Calculated properties

At the SevenNet-0 (machine-learned potential) level, a neutral titanium antisite on the zirconium site in ZrTiC₂ (space group R3̄m) (28-atom cell, from the pure elements) shows a formation energy of -0.08 eV.
At the MACE-MPA-0 (machine-learned potential) level, the neutral copper vacancy in NiCuSi (space group F4̄3m) (24-atom cell, from the pure elements) shows a formation energy of -0.63 eV.